Formula & System & Functional & Isotropic ⁷Li hyperfine coupling a [MHz] & Axial ⁷Li hyperfine coupling b (A∥ = a + 2b) [MHz] & Quadrupole coupling eQVzz/h of ⁷Li [MHz] & Net spin on the atom (in its Voronoi cell) [electrons] \\
\hline
AlN & Li-Ga pair (Li_Al–Ga_Al), charge -1, spin 1/2, about Cs symmetry, nucleus: Li with 4 N at 1.95 to 2.36 Å, part of the defect, 2.36 Å from the atom with the most spin & DD-PBE0 on HSE06 geometries & -7.17 & 2.60 & -0.41 & 0.018 \\